PBEsol gives triclinic Fr5BrClI3 (space group No. 2) (P1-type order, 42% pairs of dissimilar atoms) (remark: doubtful) a hole mass (harmonic mean over directions) of 1.649 m_e.

r2SCAN+rVV10 gives tetragonal Pb2CuO2Cl2 (space group No. 139) a formation energy of -1.2 eV per atom.

HSE06 gives orthorhombic SnZrO3 (space group No. 38) an electron effective mass of 0.36 electron masses.

EAM (force field) predicts that monoclinic FePt3Ni8 (space group No. 10) (under biaxial strain of +1.5% in the (100) plane) has a volume of 12 Å³ per atom.

PBEsol gives rhombohedral NbTaCr2C4 (space group No. 166) a density of states within about 0.2 eV of the Fermi level of 0.589 states/eV per atom, a spin polarisation near the Fermi level of 35.48 % and a largest spin moment on one atom of 1.667 μB.

PBEsol+DMFT predicts that tetragonal Fe5GaCd2 (space group No. 123) (lattice parameters set to Fe5GaAl2 values) has a largest lasting moment of a d shell in the paramagnet of 2.281 μB and a largest instantaneous moment of a d shell of 2.554 μB.

SevenNet-l3i5 (machine-learned potential) gives orthorhombic CaMg2Co (space group No. 63) a lowest optical phonon at the zone centre (negative if imaginary) of 84.37 cm⁻¹.

vdW-DF predicts that monoclinic AlMo (space group No. 12) has a formation energy of -0.1 eV per atom.

Hartree-Fock gives SnCd3STe3 (space group P3m1) (+1.6% biaxial strain in the (11-20) plane, other dimensions held) a calculated smallest direct gap of 6.553 eV.

r2SCAN predicts that Mg2CuInSe4 (space group I-4) (at 6 GPa) has an electron effective mass of 0.18 electron masses.

SevenNet-0 (machine-learned potential) predicts that orthorhombic Pb2SnS3 (space group No. 71) (relaxed from the Imm2 structure) (remark: doubtful: the cell's symmetry or starting geometry may have kept it from a lower structure) has an energy relative to the Immm structure of 0.00 meV/atom.

HSE06 predicts that orthorhombic GeSn3TeSe3 (space group No. 74) (Imma-type order, 42% pairs of dissimilar atoms) (remark: doubtful: it includes the strain energy of another functional's geometry) has an energy relative to the Amm2 order of 32.19 meV/atom.